DFT results

With GGA-PBEsol, we obtain for Ar on Ru's site at the basal ⟨a⟩ edge dislocation in Ru (P63/mmc) (Burgers vector 1/3⟨11-20⟩, line along ⟨1-100⟩, glide plane (0001), one defect per 9.3 Å of line) a distance between Ar and its closest neighboring atom at the core of 2.51 Å, a Löwdin atomic charge of Ar at the dislocation core of 0.32 e, a distance from the dislocation core center to the most stable site of 1.9 Å and a ΔV/V (Voronoi) of its most favorable site in the clean core of 8.9 %.